DFT results

BeZnS2 in I-42d, neutral V_Zn, 32-atom cell | DD-r2SCANH | calculated maximum gap around the Fermi energy: 2.693 eV | calculated electronic gap between occupied and empty levels: 0.942 eV | net spin magnetisation per cell: 2 Bohr magnetons | largest single-site spin moment (m_max): 0.317 Bohr magnetons
Ba3In2O5Se in P4/mmm | r2SCAN0 | calculated band-gap energy: 2.48 eV
Ta6Ir5Ru3Al2 in I4mm | r2SCAN | E_form: -0.66 eV atom⁻¹
CrFe4Rh in F-43m | HSE06 | net spin moment: 2.72 μB per atom